Relaxed structures from a DFT study of Mo on Ti's site at the top of the slip by 1/3[-12-10] on (10-10) in Ti (P63/mmc)

They can include metastable forms and reference structures, such as a clean host or a free molecule. Learned potentials proposed many of the starting structures, and made any amorphous part.

A guest at one site (MoTi143, net moment 0.7 μB), relaxed in r2SCAN with the slip held:
144
Lattice="5.8718 -9.2776 0 5.8718 9.2776 0 0.4404 0 23.0666" pbc="T T T"
Ti 5.873 -5.799 0.772
Ti 2.936 -1.161 0.773
Ti 5.871 -1.158 0.775
Ti 8.808 -1.159 0.777
Ti 2.936 3.481 0.773
Ti 5.871 3.477 0.775
Ti 8.808 3.478 0.777
Ti 5.873 8.118 0.772
Ti 4.406 -3.48 1.647
Ti 7.338 -3.472 1.644
Ti 1.469 1.16 1.644
Ti 4.403 1.16 1.644
Ti 10.275 1.16 1.646
Ti 4.406 5.799 1.647
Ti 7.338 5.791 1.644
Ti 7.339 1.16 1.654
Ti 4.406 -5.802 3.317
Ti 7.339 -5.792 3.306
Ti 1.467 -1.166 3.306
Ti 4.405 -1.155 3.314
Ti 7.338 -1.156 3.329
Ti 10.278 -1.156 3.317
Ti 4.405 3.474 3.314
Ti 7.338 3.475 3.329
Ti 5.882 -8.118 4.207
Ti 2.942 -3.491 4.201
Ti 5.869 -3.473 4.215
Ti 8.814 -3.467 4.201
Ti 2.923 1.16 4.205
Ti 5.863 1.16 4.221
Ti 8.812 1.16 4.224
Ti 5.869 5.792 4.215
Ti 5.875 -5.805 5.837
Ti 2.93 -1.177 5.813
Ti 2.93 3.496 5.813
Ti 5.875 8.124 5.837
Ti 5.869 -1.154 5.867
Ti 8.814 -1.157 5.862
Ti 5.869 3.474 5.867
Ti 8.814 3.476 5.862
Ti 4.411 -3.46 6.796
Ti 7.34 -3.468 6.768
Ti 1.5 1.16 6.809
Ti 4.368 1.16 6.775
Ti 7.324 1.16 6.789
Ti 10.281 1.16 6.792
Ti 4.411 5.779 6.796
Ti 7.34 5.788 6.768
Ti 4.436 -5.798 8.335
Ti 7.375 -5.777 8.295
Ti 1.503 -1.181 8.295
Ti 10.308 -1.16 8.335
Ti 4.344 -1.128 8.394
Ti 7.333 -1.141 8.351
Ti 4.344 3.448 8.394
Ti 7.333 3.46 8.351
Ti 5.886 -8.118 9.413
Ti 2.955 -3.491 9.363
Ti 5.908 -3.461 9.402
Ti 8.827 -3.467 9.363
Mo 2.842 1.16 9.437
Ti 5.812 1.16 9.443
Ti 8.837 1.16 9.394
Ti 5.908 5.78 9.402
Ti 7.772 -5.883 10.909
Ti 1.9 -1.075 10.909
Ti 4.814 -5.798 10.993
Ti 7.766 -1.187 11.006
Ti 10.686 -1.16 10.993
Ti 7.766 3.507 11.006
Ti 4.897 -1.171 11.065
Ti 4.897 3.49 11.065
Ti 3.422 1.16 11.92
Ti 3.341 -3.456 12.045
Ti 9.213 -3.502 12.045
Ti 6.31 -8.118 12.051
Ti 6.303 -3.502 12.066
Ti 6.357 1.16 12.074
Ti 9.248 1.16 12.061
Ti 6.303 5.821 12.066
Ti 6.314 -5.797 13.61
Ti 6.325 -1.164 13.629
Ti 9.248 -1.167 13.607
Ti 3.361 -1.143 13.604
Ti 3.361 3.462 13.604
Ti 6.325 3.483 13.629
Ti 9.248 3.487 13.607
Ti 6.314 8.117 13.61
Ti 4.832 -3.471 14.537
Ti 1.91 1.16 14.525
Ti 4.857 1.16 14.531
Ti 10.72 1.16 14.545
Ti 4.832 5.79 14.537
Ti 7.778 -3.482 14.552
Ti 7.79 1.16 14.566
Ti 7.778 5.802 14.552
Ti 4.841 -5.796 16.177
Ti 7.78 -5.806 16.178
Ti 1.908 -1.152 16.178
Ti 4.843 -1.157 16.178
Ti 7.784 -1.164 16.191
Ti 10.713 -1.163 16.177
Ti 4.843 3.477 16.178
Ti 7.784 3.484 16.191
Ti 6.313 -8.118 17.07
Ti 3.375 -3.476 17.076
Ti 6.309 -3.48 17.068
Ti 9.247 -3.482 17.076
Ti 3.381 1.16 17.063
Ti 6.313 1.16 17.07
Ti 9.252 1.16 17.079
Ti 6.309 5.8 17.068
Ti 6.311 -5.798 18.743
Ti 3.375 -1.156 18.743
Ti 6.311 -1.16 18.744
Ti 9.251 -1.161 18.747
Ti 3.375 3.476 18.743
Ti 6.311 3.479 18.744
Ti 9.251 3.48 18.747
Ti 6.311 8.117 18.743
Ti 4.844 -3.477 19.616
Ti 7.78 -3.478 19.614
Ti 1.908 1.16 19.611
Ti 4.845 1.16 19.614
Ti 7.78 1.16 19.617
Ti 10.718 1.16 19.617
Ti 4.844 5.797 19.616
Ti 7.78 5.798 19.614
Ti 4.844 -5.798 21.297
Ti 7.78 -5.799 21.294
Ti 1.908 -1.16 21.294
Ti 4.844 -1.158 21.297
Ti 7.78 -1.16 21.298
Ti 10.716 -1.16 21.297
Ti 4.844 3.478 21.297
Ti 7.78 3.48 21.298
Ti 6.313 -8.118 22.158
Ti 3.377 -3.48 22.16
Ti 6.312 -3.478 22.16
Ti 9.249 -3.478 22.16
Ti 3.376 1.16 22.159
Ti 6.314 1.16 22.161
Ti 9.247 1.16 22.162
Ti 6.312 5.797 22.16

A guest at one site (MoTi143, net moment 0.1 μB), relaxed in r2SCAN with the slip held:
144
Lattice="5.8718 -9.2776 0 5.8718 9.2776 0 0.4404 0 23.0666" pbc="T T T"
Mo 2.941 3.479 0.538
Ti 5.936 -5.799 0.77
Ti 2.935 -1.168 0.792
Ti 5.871 -1.159 0.779
Ti 8.807 -1.152 0.792
Ti 5.808 3.479 0.771
Ti 8.807 3.479 0.768
Ti 5.871 8.118 0.779
Ti 4.422 -3.501 1.642
Ti 7.323 1.181 1.642
Ti 10.293 1.181 1.642
Ti 7.323 5.778 1.642
Ti 7.385 -3.456 1.663
Ti 1.513 1.136 1.663
Ti 4.358 1.136 1.664
Ti 4.358 5.822 1.664
Ti 4.416 -5.799 3.315
Ti 7.396 -5.799 3.289
Ti 1.464 -1.172 3.324
Ti 4.407 -1.173 3.324
Ti 7.336 -1.147 3.324
Ti 10.279 -1.146 3.324
Ti 4.349 3.479 3.29
Ti 7.328 3.479 3.315
Ti 5.884 -8.105 4.201
Ti 2.936 -3.487 4.195
Ti 5.884 -3.492 4.201
Ti 5.859 1.171 4.199
Ti 8.808 1.168 4.195
Ti 5.859 5.788 4.199
Ti 8.808 -3.458 4.251
Ti 2.936 1.138 4.251
Ti 5.894 -5.799 5.837
Ti 5.872 -1.16 5.838
Ti 2.935 3.479 5.839
Ti 5.85 3.479 5.832
Ti 8.808 3.479 5.834
Ti 5.872 8.119 5.838
Ti 2.936 -1.174 5.858
Ti 8.808 -1.145 5.858
Ti 4.408 -3.488 6.766
Ti 7.34 -3.476 6.793
Ti 1.468 1.156 6.793
Ti 4.404 1.155 6.793
Ti 7.335 1.167 6.764
Ti 10.28 1.168 6.766
Ti 4.404 5.803 6.793
Ti 7.335 5.791 6.764
Ti 4.406 -5.799 8.344
Ti 7.342 -5.799 8.343
Ti 1.465 -1.167 8.344
Ti 4.408 -1.169 8.347
Ti 7.336 -1.152 8.344
Ti 10.28 -1.15 8.347
Ti 4.403 3.479 8.341
Ti 7.335 3.479 8.334
Ti 5.872 -8.116 9.392
Ti 2.931 -3.484 9.373
Ti 5.872 -3.481 9.392
Ti 8.81 -3.475 9.39
Ti 2.938 1.156 9.39
Ti 5.875 1.162 9.389
Ti 8.802 1.165 9.373
Ti 5.875 5.796 9.389
Ti 4.849 -5.799 11.015
Ti 7.781 -5.799 11.011
Ti 1.908 -1.165 11.007
Ti 4.845 -1.16 11.012
Ti 7.779 -1.154 11.007
Ti 10.717 -1.159 11.012
Ti 4.841 3.479 11.009
Ti 7.777 3.479 11
Ti 3.377 -3.481 12.043
Ti 9.249 1.162 12.043
Ti 6.314 -8.119 12.054
Ti 6.314 -3.478 12.054
Ti 9.246 -3.477 12.051
Ti 3.375 1.158 12.051
Ti 6.311 1.161 12.052
Ti 6.311 5.797 12.052
Ti 6.314 -5.799 13.621
Ti 3.376 -1.163 13.617
Ti 6.313 -1.159 13.619
Ti 9.248 -1.156 13.617
Ti 3.376 3.479 13.616
Ti 6.312 3.479 13.618
Ti 9.247 3.479 13.616
Ti 6.313 8.117 13.619
Ti 4.844 -3.481 14.547
Ti 7.781 -3.478 14.547
Ti 1.909 1.158 14.547
Ti 4.843 1.158 14.546
Ti 7.781 1.16 14.547
Ti 10.716 1.161 14.547
Ti 4.843 5.8 14.546
Ti 7.781 5.798 14.547
Ti 4.842 -5.799 16.187
Ti 7.78 -5.799 16.18
Ti 1.909 -1.16 16.185
Ti 4.844 -1.16 16.185
Ti 7.78 -1.159 16.185
Ti 10.716 -1.159 16.185
Ti 4.845 3.479 16.179
Ti 7.782 3.479 16.186
Ti 6.311 -8.117 17.073
Ti 3.376 -3.481 17.076
Ti 6.311 -3.48 17.073
Ti 9.248 -3.475 17.075
Ti 3.377 1.156 17.075
Ti 6.314 1.16 17.073
Ti 9.248 1.161 17.076
Ti 6.314 5.798 17.073
Ti 6.319 -5.799 18.745
Ti 3.376 -1.169 18.75
Ti 6.312 -1.16 18.743
Ti 9.248 -1.151 18.75
Ti 3.377 3.479 18.736
Ti 6.306 3.479 18.743
Ti 6.312 8.118 18.743
Ti 9.248 3.479 18.754
Ti 4.852 -3.486 19.624
Ti 7.786 -3.472 19.612
Ti 1.914 1.153 19.612
Ti 4.839 1.152 19.611
Ti 7.772 1.166 19.624
Ti 10.724 1.166 19.624
Ti 4.839 5.806 19.611
Ti 7.772 5.792 19.624
Ti 4.849 -5.799 21.319
Ti 7.785 -5.799 21.264
Ti 1.9 -1.164 21.298
Ti 4.852 -1.164 21.297
Ti 7.772 -1.155 21.298
Ti 10.724 -1.156 21.297
Ti 4.84 3.479 21.261
Ti 7.776 3.479 21.318
Ti 6.319 -8.114 22.166
Ti 3.376 -3.478 22.154
Ti 6.319 -3.483 22.166
Ti 9.249 -3.474 22.178
Ti 3.377 1.154 22.178
Ti 6.305 1.164 22.166
Ti 9.248 1.159 22.154
Ti 6.305 5.794 22.166

A guest at one site (MoTi143, net moment 0.1 μB), relaxed in r2SCAN with the slip held:
144
Lattice="5.8718 -9.2776 0 5.8718 9.2776 0 0.4404 0 23.0666" pbc="T T T"
Ti 5.928 -5.799 0.752
Ti 2.94 -1.172 0.782
Ti 5.868 -1.148 0.782
Ti 8.812 -1.148 0.782
Ti 2.879 3.479 0.752
Ti 5.86 3.479 0.771
Ti 8.82 3.479 0.771
Ti 5.868 8.106 0.782
Ti 4.415 -3.492 1.639
Ti 4.392 1.173 1.639
Ti 7.34 1.168 1.634
Ti 10.287 1.173 1.639
Ti 4.392 5.786 1.639
Ti 7.34 5.791 1.634
Ti 7.339 -3.456 1.689
Ti 1.468 1.137 1.689
Ti 4.422 -5.799 3.311
Ti 7.34 -5.799 3.314
Ti 1.468 -1.174 3.332
Ti 4.404 -1.16 3.311
Ti 10.276 -1.159 3.311
Ti 7.34 -1.145 3.332
Ti 4.385 3.479 3.311
Ti 7.34 3.479 3.307
Ti 5.872 -8.121 4.223
Ti 2.94 -3.485 4.2
Ti 5.872 -3.476 4.223
Ti 8.808 -3.476 4.222
Ti 2.936 1.157 4.222
Ti 5.868 1.166 4.199
Ti 8.812 1.166 4.2
Ti 5.868 5.792 4.199
Ti 5.874 -5.799 5.847
Ti 2.94 -1.166 5.847
Ti 5.868 -1.153 5.847
Ti 8.811 -1.153 5.847
Ti 2.933 3.479 5.846
Ti 5.869 3.479 5.839
Ti 8.81 3.479 5.84
Ti 5.868 8.111 5.847
Ti 4.405 -3.481 6.778
Ti 7.34 -3.475 6.78
Ti 1.468 1.155 6.78
Ti 4.403 1.161 6.778
Ti 7.339 1.163 6.769
Ti 10.277 1.162 6.778
Ti 4.403 5.797 6.778
Ti 7.339 5.796 6.769
Ti 4.404 -5.799 8.346
Ti 7.34 -5.799 8.343
Ti 1.468 -1.164 8.343
Ti 4.404 -1.16 8.345
Ti 7.34 -1.155 8.343
Ti 10.276 -1.16 8.345
Ti 4.404 3.479 8.343
Ti 7.339 3.479 8.339
Ti 5.872 -8.118 9.387
Ti 2.934 -3.48 9.382
Ti 5.872 -3.479 9.387
Ti 8.808 -3.479 9.385
Ti 2.937 1.159 9.385
Ti 5.872 1.16 9.385
Ti 8.806 1.161 9.382
Ti 5.872 5.798 9.385
Ti 4.846 -5.799 11.012
Ti 7.779 -5.799 11.006
Ti 1.908 -1.163 11.007
Ti 4.845 -1.159 11.01
Ti 7.78 -1.157 11.007
Ti 10.717 -1.16 11.01
Ti 4.843 3.479 11.008
Ti 7.78 3.479 11.006
Ti 6.314 -8.12 12.049
Ti 3.377 -3.48 12.049
Ti 6.314 -3.477 12.049
Ti 9.246 -3.477 12.048
Ti 3.375 1.158 12.048
Ti 9.248 1.161 12.049
Ti 6.312 1.161 12.05
Ti 6.312 5.798 12.05
Ti 6.312 -5.799 13.612
Ti 3.376 -1.16 13.617
Ti 6.312 -1.16 13.618
Ti 9.248 -1.159 13.617
Ti 3.377 3.479 13.61
Ti 6.314 3.479 13.619
Ti 9.246 3.479 13.62
Ti 6.312 8.118 13.618
Ti 4.843 -3.48 14.546
Ti 7.781 -3.475 14.548
Ti 1.909 1.155 14.548
Ti 4.845 1.16 14.546
Ti 7.78 1.161 14.549
Ti 10.715 1.161 14.546
Ti 4.845 5.798 14.546
Ti 7.78 5.797 14.549
Ti 4.852 -5.799 16.183
Ti 7.78 -5.799 16.174
Ti 1.908 -1.169 16.189
Ti 4.844 -1.16 16.18
Ti 7.78 -1.15 16.189
Ti 10.716 -1.16 16.18
Ti 4.836 3.479 16.182
Ti 7.78 3.479 16.191
Ti 6.318 -8.126 17.069
Ti 3.385 -3.486 17.081
Ti 6.318 -3.471 17.069
Ti 9.242 -3.471 17.069
Ti 3.371 1.151 17.069
Ti 6.304 1.167 17.081
Ti 9.256 1.167 17.081
Ti 6.304 5.791 17.081
Ti 6.317 -5.799 18.709
Ti 3.385 -1.165 18.746
Ti 6.303 -1.154 18.746
Ti 9.257 -1.154 18.746
Ti 3.371 3.479 18.709
Ti 6.303 8.112 18.746
Ti 6.308 3.479 18.768
Ti 9.252 3.479 18.768
Ti 4.853 -3.484 19.623
Ti 7.78 -3.473 19.633
Ti 1.909 1.154 19.633
Ti 4.836 1.164 19.623
Ti 7.78 1.157 19.611
Ti 10.724 1.165 19.623
Ti 4.836 5.794 19.623
Ti 7.78 5.801 19.611
Mo 7.781 -5.799 21.054
Ti 4.909 -5.799 21.293
Ti 1.908 -1.167 21.317
Ti 4.844 -1.16 21.302
Ti 7.78 -1.152 21.317
Ti 10.716 -1.16 21.302
Ti 4.779 3.479 21.293
Ti 7.78 3.479 21.291
Ti 6.357 -8.139 22.18
Ti 3.394 -3.5 22.157
Ti 6.357 -3.458 22.18
Ti 9.203 -3.458 22.18
Ti 3.331 1.138 22.18
Ti 6.295 1.18 22.157
Ti 9.265 1.18 22.157
Ti 6.295 5.778 22.157

A guest at one site (MoTi143), relaxed in r2SCAN with the slip held:
144
Lattice="5.8718 -9.2776 0 5.8718 9.2776 0 0.4404 0 23.0666" pbc="T T T"
Ti 5.867 3.479 0.749
Ti 5.879 -5.799 0.751
Ti 2.937 -1.16 0.761
Ti 5.872 -1.16 0.779
Ti 8.809 -1.159 0.761
Ti 8.809 3.479 0.777
Ti 5.872 8.118 0.779
Mo 2.928 3.479 1.02
Ti 4.408 -3.487 1.647
Ti 7.342 -3.48 1.613
Ti 1.47 1.161 1.613
Ti 4.402 1.161 1.61
Ti 7.335 1.168 1.646
Ti 10.28 1.168 1.647
Ti 4.402 5.798 1.61
Ti 7.335 5.79 1.646
Ti 4.406 -5.799 3.312
Ti 7.309 -5.799 3.316
Ti 1.472 -1.155 3.317
Ti 4.401 -1.154 3.316
Ti 7.344 -1.164 3.317
Ti 10.272 -1.166 3.316
Ti 4.432 3.479 3.313
Ti 7.338 3.479 3.311
Ti 5.865 -8.124 4.202
Ti 2.936 -3.479 4.2
Ti 5.865 -3.473 4.202
Ti 8.808 -3.5 4.178
Ti 2.936 1.18 4.178
Ti 5.879 1.155 4.201
Ti 8.808 1.16 4.2
Ti 5.879 5.803 4.201
Ti 5.863 -5.799 5.84
Ti 2.936 -1.152 5.831
Ti 5.872 -1.159 5.847
Ti 8.808 -1.168 5.831
Ti 2.936 3.479 5.833
Ti 5.88 3.479 5.84
Ti 8.807 3.479 5.847
Ti 5.872 8.117 5.847
Ti 4.403 -3.477 6.773
Ti 7.341 -3.482 6.761
Ti 1.469 1.163 6.761
Ti 4.402 1.163 6.76
Ti 7.342 1.158 6.773
Ti 10.274 1.157 6.773
Ti 4.402 5.795 6.76
Ti 7.342 5.8 6.773
Ti 4.404 -5.799 8.342
Ti 7.339 -5.799 8.338
Ti 1.472 -1.157 8.34
Ti 4.402 -1.156 8.338
Ti 7.344 -1.163 8.34
Ti 10.274 -1.164 8.338
Ti 4.402 3.479 8.339
Ti 7.338 3.479 8.347
Ti 5.873 -8.119 9.382
Ti 2.937 -3.479 9.389
Ti 5.873 -3.478 9.382
Ti 8.808 -3.482 9.384
Ti 2.936 1.163 9.384
Ti 5.869 1.158 9.379
Ti 8.809 1.159 9.389
Ti 5.869 5.801 9.379
Ti 4.844 -5.799 11.009
Ti 7.779 -5.799 11.006
Ti 1.908 -1.158 11.008
Ti 4.843 -1.159 11.006
Ti 7.78 -1.162 11.008
Ti 10.715 -1.16 11.006
Ti 4.845 3.479 11.005
Ti 7.784 3.479 11.016
Ti 6.312 -8.119 12.052
Ti 3.377 -3.479 12.055
Ti 6.312 -3.478 12.052
Ti 9.248 -3.481 12.054
Ti 3.376 1.162 12.054
Ti 6.312 1.159 12.05
Ti 9.248 1.16 12.055
Ti 6.312 5.799 12.05
Ti 6.313 -5.799 13.622
Ti 3.376 -1.159 13.621
Ti 6.312 -1.159 13.622
Ti 9.248 -1.161 13.621
Ti 3.376 3.479 13.628
Ti 6.311 3.479 13.622
Ti 9.249 3.479 13.629
Ti 6.312 8.117 13.622
Ti 4.846 -3.479 14.553
Ti 7.78 -3.48 14.556
Ti 1.908 1.161 14.556
Ti 4.845 1.161 14.556
Ti 7.778 1.16 14.552
Ti 10.718 1.16 14.553
Ti 4.845 5.797 14.556
Ti 7.778 5.798 14.552
Ti 4.85 -5.799 16.196
Ti 7.778 -5.799 16.2
Ti 1.91 -1.161 16.192
Ti 4.842 -1.161 16.192
Ti 7.782 -1.158 16.192
Ti 10.714 -1.159 16.192
Ti 4.846 3.479 16.201
Ti 7.774 3.479 16.196
Ti 6.317 -8.121 17.085
Ti 3.376 -3.482 17.076
Ti 6.317 -3.476 17.085
Ti 9.248 -3.488 17.084
Ti 3.376 1.169 17.084
Ti 6.308 1.157 17.085
Ti 9.248 1.162 17.076
Ti 6.308 5.801 17.085
Ti 9.248 -1.171 18.741
Ti 3.376 -1.148 18.741
Ti 6.311 -5.799 18.765
Ti 6.312 -1.159 18.767
Ti 3.376 3.479 18.781
Ti 6.313 3.479 18.765
Ti 9.248 3.479 18.76
Ti 6.312 8.118 18.767
Ti 4.837 -3.472 19.612
Ti 7.783 -3.496 19.635
Ti 1.911 1.177 19.635
Ti 4.841 1.177 19.635
Ti 7.788 1.153 19.612
Ti 10.709 1.153 19.612
Ti 4.841 5.781 19.635
Ti 7.788 5.805 19.612
Ti 4.859 -5.799 21.296
Ti 7.796 -1.174 21.298
Ti 10.7 -1.174 21.298
Ti 1.924 -1.145 21.298
Ti 4.829 -1.145 21.298
Ti 7.766 3.479 21.296
Ti 7.78 -5.799 21.377
Ti 4.845 3.479 21.38
Ti 6.283 -8.137 22.141
Ti 3.376 -3.492 22.149
Ti 6.283 -3.46 22.141
Ti 6.341 1.14 22.14
Ti 9.248 1.173 22.149
Ti 6.341 5.818 22.14
Ti 9.248 -3.487 22.206
Ti 3.376 1.168 22.206

A guest at one site (MoTi143, net moment 0.1 μB), relaxed in r2SCAN with the slip held:
144
Lattice="5.8718 -9.2776 0 5.8718 9.2776 0 0.4404 0 23.0666" pbc="T T T"
Ti 5.871 -5.794 0.753
Ti 2.937 -1.162 0.757
Ti 5.868 -1.153 0.776
Ti 8.812 -1.154 0.778
Ti 2.937 3.482 0.757
Ti 5.868 3.473 0.776
Ti 8.812 3.473 0.778
Ti 5.871 8.114 0.753
Ti 4.405 -3.478 1.644
Ti 7.339 -3.464 1.624
Ti 1.465 1.16 1.636
Ti 4.389 1.16 1.646
Ti 7.34 1.16 1.649
Ti 10.294 1.16 1.648
Ti 4.405 5.798 1.644
Ti 7.339 5.783 1.624
Ti 4.416 -5.809 3.319
Ti 7.336 -5.779 3.266
Ti 1.465 -1.179 3.266
Ti 4.396 -1.148 3.321
Ti 7.339 -1.149 3.325
Ti 10.288 -1.15 3.319
Ti 4.396 3.468 3.321
Ti 7.339 3.469 3.325
Ti 5.925 -8.118 4.226
Ti 2.934 -3.492 4.188
Ti 5.873 -3.465 4.194
Ti 8.805 -3.466 4.188
Ti 2.882 1.16 4.206
Ti 5.861 1.16 4.209
Ti 8.822 1.16 4.204
Ti 5.873 5.784 4.194
Ti 5.92 -5.775 5.821
Ti 2.883 -1.173 5.811
Ti 8.825 -1.139 5.845
Ti 2.883 3.492 5.811
Ti 8.825 3.459 5.845
Ti 5.92 8.095 5.821
Ti 5.86 -1.137 5.858
Ti 5.86 3.456 5.858
Ti 4.393 -3.479 6.741
Ti 4.393 5.798 6.741
Ti 7.351 -3.466 6.759
Ti 4.319 1.16 6.763
Ti 7.357 1.16 6.784
Ti 10.336 1.16 6.78
Ti 7.351 5.785 6.759
Mo 1.476 1.16 7.039
Ti 4.427 -5.807 8.303
Ti 7.347 -5.786 8.348
Ti 1.476 -1.172 8.348
Ti 4.364 -1.155 8.293
Ti 10.299 -1.151 8.303
Ti 4.364 3.474 8.293
Ti 7.349 -1.157 8.39
Ti 7.349 3.477 8.39
Ti 5.844 -3.46 9.315
Ti 5.823 1.16 9.279
Ti 5.844 5.779 9.315
Ti 5.882 -8.118 9.392
Ti 2.951 -3.499 9.43
Ti 8.822 -3.46 9.43
Ti 8.836 1.16 9.415
Ti 2.974 1.16 9.48
Ti 4.82 -1.154 10.934
Ti 4.82 3.474 10.934
Ti 4.827 -5.782 10.952
Ti 10.699 -1.176 10.952
Ti 7.792 -5.788 11.065
Ti 1.92 -1.17 11.065
Ti 7.81 -1.157 11.073
Ti 7.81 3.477 11.073
Ti 6.287 -8.118 12.045
Ti 6.303 -3.471 12.004
Ti 6.299 1.16 11.981
Ti 6.303 5.79 12.004
Ti 3.393 -3.477 12.079
Ti 9.265 -3.482 12.079
Ti 3.373 1.16 12.088
Ti 9.274 1.16 12.072
Ti 6.3 -5.788 13.606
Ti 3.385 -1.162 13.632
Ti 6.298 -1.153 13.598
Ti 9.266 -1.157 13.633
Ti 3.385 3.482 13.632
Ti 6.298 3.473 13.598
Ti 9.266 3.476 13.633
Ti 6.3 8.108 13.606
Ti 7.777 -3.474 14.53
Ti 1.9 1.16 14.539
Ti 4.848 1.16 14.542
Ti 7.775 1.16 14.523
Ti 7.777 5.793 14.53
Ti 4.849 -3.477 14.551
Ti 10.721 1.16 14.562
Ti 4.849 5.796 14.551
Ti 4.849 -5.796 16.192
Ti 7.775 -5.796 16.175
Ti 1.903 -1.162 16.175
Ti 4.849 -1.157 16.187
Ti 7.776 -1.157 16.174
Ti 10.721 -1.162 16.192
Ti 4.849 3.477 16.187
Ti 7.776 3.477 16.174
Ti 6.315 -8.118 17.077
Ti 3.374 -3.479 17.063
Ti 6.316 -3.477 17.072
Ti 9.245 -3.479 17.063
Ti 3.373 1.16 17.062
Ti 6.315 1.16 17.071
Ti 9.244 1.16 17.064
Ti 6.316 5.796 17.072
Ti 6.315 -5.797 18.743
Ti 3.375 -1.16 18.738
Ti 6.314 -1.158 18.744
Ti 9.245 -1.159 18.741
Ti 3.375 3.479 18.738
Ti 6.314 3.478 18.744
Ti 9.245 3.478 18.741
Ti 6.315 8.116 18.743
Ti 4.843 -3.479 19.607
Ti 7.781 -3.476 19.611
Ti 1.909 1.16 19.613
Ti 4.844 1.16 19.607
Ti 7.78 1.16 19.615
Ti 10.715 1.16 19.608
Ti 4.843 5.798 19.607
Ti 7.781 5.796 19.611
Ti 4.845 -5.799 21.289
Ti 7.781 -5.795 21.29
Ti 1.909 -1.164 21.29
Ti 4.842 -1.158 21.289
Ti 7.781 -1.157 21.298
Ti 10.716 -1.159 21.289
Ti 4.842 3.477 21.289
Ti 7.781 3.477 21.298
Ti 6.313 -8.118 22.151
Ti 3.38 -3.485 22.153
Ti 6.308 -3.472 22.15
Ti 9.252 -3.473 22.153
Ti 3.375 1.16 22.153
Ti 6.31 1.16 22.157
Ti 9.251 1.16 22.159
Ti 6.308 5.792 22.15
